DFT results

TiCo4Ge3 (I4/mmm, tetragonal) by DFT-r2SCAN → speed of sound (shear waves, polycrystal) 2.487 km s⁻¹, elastic-constant Debye temperature T_D 362.6 K
Cd3Zn4Te7 (Cm, monoclinic) by DFT-PBEsol → speed of sound (shear waves, polycrystal) 1.810 km s⁻¹, elastic-constant Debye temperature T_D 193.2 K